Computed values

| Compound | Symmetry | Functional | Theoretical energy band gap [eV] |
|---|---|---|---|
| monoclinic Cs₄NaSnWO₃F₉ | P2₁/m | r2SCAN | 4.2 |